Formula & Space group & Case & Functional & Remark & Result \\
\hline
B19 MoIr & Pmma & (010) top surface, current along [100], single crystal with fully diffuse surfaces & r2SCAN + a Boltzmann size-effect model & not checked against measurements; its bulk resistivity comes from a calculation that missed its lab check; the phonons aren't converged & electrical resistivity at T = 295 K for a square cross-section interconnect line with 5 nm width 22.5 μΩ·cm; electrical resistivity at T = 295 K for a square cross-section interconnect line with 10 nm width 17.1 μΩ·cm; electrical resistivity at T = 295 K for a square cross-section interconnect line with 20 nm width 14.1 μΩ·cm \\
L10 ZnPt & - & averaged over orientations, single crystal with fully diffuse surfaces & r2SCAN + SOC + a Boltzmann size-effect model & not checked against measurements; its bulk resistivity comes from a calculation that missed its lab check & electrical resistivity at T = 295 K for a square cross-section interconnect line with 5 nm width 26.0 μΩ·cm; electrical resistivity at T = 295 K for a square cross-section interconnect line with 10 nm width 15.0 μΩ·cm; electrical resistivity at T = 295 K for a square cross-section interconnect line with 20 nm width 9.32 μΩ·cm; electrical resistivity at T = 295 K for a square cross-section interconnect line with 50 nm width 5.84 μΩ·cm \\
211 MAX phase AlNb$_{2}$C & - & (0001) top surface, current along [11-20], single crystal with fully diffuse surfaces & r2SCAN + a Boltzmann size-effect model & not checked against measurements; its bulk resistivity comes from a calculation that missed its lab check & electrical resistivity at T = 295 K for a square cross-section interconnect line with 5 nm width 25.5 μΩ·cm; electrical resistivity at T = 295 K for a square cross-section interconnect line with 10 nm width 18.7 μΩ·cm; electrical resistivity at T = 295 K for a square cross-section interconnect line with 20 nm width 15.2 μΩ·cm \\
Ni$_{2}$LaSi & R-3m, No. 166 & (10-10) top surface, current in that plane and perpendicular to [-12-10], single crystal with fully diffuse surfaces & r2SCAN + a Boltzmann size-effect model & not checked against measurements; its bulk resistivity comes from a calculation that missed its lab check & electrical resistivity at T = 295 K for a square cross-section interconnect line with 5 nm width 90.2 μΩ·cm; electrical resistivity at T = 295 K for a square cross-section interconnect line with 10 nm width 70.0 μΩ·cm; electrical resistivity at T = 295 K for a square cross-section interconnect line with 20 nm width 58.3 μΩ·cm \\
Mo$_{3}$Al$_{8}$ & C2/m, No. 12 & (101) top surface, current in that plane and perpendicular to [010], single crystal with fully diffuse surfaces & r2SCAN + a Boltzmann size-effect model & not checked against measurements; its bulk resistivity comes from a calculation that missed its lab check; it has a gap in HSE06, so may be no metal & electrical resistivity at T = 295 K for a square cross-section interconnect line with 5 nm width 1050 μΩ·cm; electrical resistivity at T = 295 K for a square cross-section interconnect line with 10 nm width 679 μΩ·cm; electrical resistivity at T = 295 K for a square cross-section interconnect line with 20 nm width 471 μΩ·cm \\
Os & P6$_{3}$/mmc, No. 194 & (11-20) top surface, current along [0001], single crystal with fully diffuse surfaces & r2SCAN + a Boltzmann size-effect model & not checked against measurements & electrical resistivity at T = 295 K for a square cross-section interconnect line with 5 nm width 10.2 μΩ·cm; electrical resistivity at T = 295 K for a square cross-section interconnect line with 10 nm width 8.07 μΩ·cm; electrical resistivity at T = 295 K for a square cross-section interconnect line with 20 nm width 6.91 μΩ·cm \\
gamma-TiAl & P4/mmm & (001) top surface, current along [100], single crystal with fully diffuse surfaces & r2SCAN + a Boltzmann size-effect model & not checked against measurements; its bulk resistivity comes from a calculation that missed its lab check & electrical resistivity at T = 295 K for a square cross-section interconnect line with 5 nm width 27.0 μΩ·cm; electrical resistivity at T = 295 K for a square cross-section interconnect line with 10 nm width 20.6 μΩ·cm; electrical resistivity at T = 295 K for a square cross-section interconnect line with 20 nm width 17.2 μΩ·cm \\
Ni$_{2}$CaSi$_{2}$ & I4/mmm, No. 139 & averaged over orientations, single crystal with fully diffuse surfaces & PBEsol + a Boltzmann size-effect model & not checked against measurements; its bulk resistivity comes from a calculation that missed its lab check & electrical resistivity at T = 295 K for a square cross-section interconnect line with 5 nm width 31.1 μΩ·cm; electrical resistivity at T = 295 K for a square cross-section interconnect line with 10 nm width 21.5 μΩ·cm; electrical resistivity at T = 295 K for a square cross-section interconnect line with 20 nm width 16.8 μΩ·cm; electrical resistivity at T = 295 K for a square cross-section interconnect line with 50 nm width 14.0 μΩ·cm \\
Nb3Be2 & P4/mbm & (001) top surface, current along [100], single crystal with fully diffuse surfaces & r2SCAN + a Boltzmann size-effect model & not checked against measurements; its bulk resistivity comes from a calculation that missed its lab check & electrical resistivity at T = 295 K for a square cross-section interconnect line with 5 nm width 72.0 μΩ·cm; electrical resistivity at T = 295 K for a square cross-section interconnect line with 10 nm width 59.4 μΩ·cm; electrical resistivity at T = 295 K for a square cross-section interconnect line with 20 nm width 53.4 μΩ·cm \\
B2 AlPd & - & averaged over orientations, single crystal with fully diffuse surfaces & PBEsol + a Boltzmann size-effect model & not checked against measurements; its bulk resistivity comes from a calculation that missed its lab check & electrical resistivity at T = 295 K for a square cross-section interconnect line with 5 nm width 24.7 μΩ·cm; electrical resistivity at T = 295 K for a square cross-section interconnect line with 10 nm width 16.4 μΩ·cm; electrical resistivity at T = 295 K for a square cross-section interconnect line with 20 nm width 12.1 μΩ·cm; electrical resistivity at T = 295 K for a square cross-section interconnect line with 50 nm width 9.40 μΩ·cm \\
Heusler SnCuRh$_{2}$ & - & (111) top surface, current along [10-1], single crystal with fully diffuse surfaces & r2SCAN + a Boltzmann size-effect model & not checked against measurements; its bulk resistivity comes from a calculation that missed its lab check & electrical resistivity at T = 295 K for a square cross-section interconnect line with 5 nm width 34.7 μΩ·cm; electrical resistivity at T = 295 K for a square cross-section interconnect line with 10 nm width 19.8 μΩ·cm; electrical resistivity at T = 295 K for a square cross-section interconnect line with 20 nm width 12.2 μΩ·cm \\
orthorhombic RuScSi & - & (111) top surface, current along [1-10], single crystal with fully diffuse surfaces & r2SCAN + a Boltzmann size-effect model & not checked against measurements; its bulk resistivity comes from a calculation that missed its lab check & electrical resistivity at T = 295 K for a square cross-section interconnect line with 5 nm width 150 μΩ·cm; electrical resistivity at T = 295 K for a square cross-section interconnect line with 10 nm width 128 μΩ·cm; electrical resistivity at T = 295 K for a square cross-section interconnect line with 20 nm width 117 μΩ·cm \\